DFT results

crystal; symmetry; case; functional; result
AuBiSe₂; R3̄m, No. 166; -; r²SCAN; "density of states N(E) averaged over approximately EF ± 0.2 eV 0.204 states/eV per atom; mean carrier speed at the Fermi energy 6.077 10⁵ m/s"
VPtTe₄; P2/m, No. 10; P = 6 GPa; PBEsol; "density of states N(E) averaged over approximately EF ± 0.2 eV 0.555 states/eV per atom; spin polarization around the Fermi energy 40.29 %; maximum local spin moment 1.425 Bohr magnetons"
CSi₃; P3m1, No. 156; -; LDA; density of states N(E) averaged over approximately EF ± 0.2 eV 0.172 states/eV per atom
Ti₃Co₃GeSi₂; P6̄, No. 174; under uniaxial strain of +2.4% in the [11̄00] direction, other dimensions fixed; PBEsol; density of states N(E) averaged over approximately EF ± 0.2 eV 0.811 states/eV per atom